crystal  system  functional  remark  result
β-Si3N4(0001) with 6.0 NH2 and 6.0 NH per nm², after adsorbing 2.7 HF per nm²  1.50 nm² cell  r2SCAN+rVV10  -  mean atoms-in-molecules (AIM) charge by Bader partitioning for added F with Si coordination number 1 -0.89 e; average F–Si distance for added F with 1 bonded Si neighbours 1.611 angstrom
Si(111), with one H on each top Si atom, after adsorbing 2.6 HF per nm²  1.15 nm² cell  r2SCAN+rVV10  a rebuilt layer, which a real surface needn't reach  mean atoms-in-molecules (AIM) charge by Bader partitioning for added F with Si coordination number 1 -0.87 e; average F–Si distance for added F with 1 bonded Si neighbours 1.581 angstrom
α-cristobalite SiO<sub>2</sub>(101) featuring 4.9 non-geminal silanols per nm², after Cl-for-OH exchange of 3.7 per nm²  1.63 nm^2 surface supercell  r2SCAN+rVV10  -  mean atoms-in-molecules (AIM) charge by Bader partitioning for added Cl with Si coordination number 1 -0.78 e; average Cl–Si distance for added Cl with 1 bonded Si neighbours 2.027 angstrom
initially bare HfO<sub>2</sub>(-111) (monoclinic phase), 0.8 O/nm² exchanged, 2 Cl in for every O out  1.31 nm^2 surface supercell  r2SCAN+rVV10  -  mean atoms-in-molecules (AIM) charge by Bader partitioning for added Cl with Hf coordination number 2 -0.71 e; average Cl–Hf distance for added Cl with 2 bonded Hf neighbours 2.679 angstrom